At the r2SCAN ΔSCF level, a Mg-on-B substitution in hexagonal BN (at the measured lattice, charge -1, atom: B with 3 N at 1.38 to 1.48 Å, 2.5 Å from the defect) (remark: such values missed their lab check, which had only other elements) shows a ΔEB(B 1s) relative to the perfect crystal of -1.70 eV, an initial-state B 1s binding-energy shift with respect to the pristine crystal of -1.70 eV and a final-state term of the B 1s CLS (referenced to the defect-free bulk) of 0.00 eV.

According to PBEsol ΔSCF on r2SCAN+rVV10 geometries, a B atom (in B2H5; bonded to 3 H and B, and to O of the surface) of the adsorbed product of the step O-H* + B2H6 → O-B2H5* + H2 on α-cristobalite SiO2(101) with 4.9 single silanols per nm² (coverage 0.61 per nm²) (remark: not checked against measurements; the product may have lower forms) has a ΔEB(B 1s) relative to B coordinated by 4 H and one B in B2H6 gas of 0.67 eV.